La$_4$N$_2$O$_3$ in C2/m
functional: LDA
hole conductivity effective mass (directional harmonic mean): 1.155 m₀

Co$_3$Zn in P4/mmm, (110) surface, 7.1 Å thick layer
functional: SOGGA
magnetic moment per atom: 1.16 μB per atom

Ca$_3$Ni$_2$Ga$_4$ in C2/m, (010) surface, 8.6 Å thick layer
functional: HSE06
remark: doubtful: it includes the strain energy of another functional's geometry
surface energy γ: 0.97 J/m^2

Sc$_7$CoCl$_{12}$ in R-3, substitutional titanium on the scandium site (Ti$_{\mathrm{Sc}}$) (next to 5 Cl and 1 Co), 1/14 substitution
functional: r²SCAN
M$_{tot}$ per cell: 1 μ_B
highest spin moment of any atom: 0.693 μ_B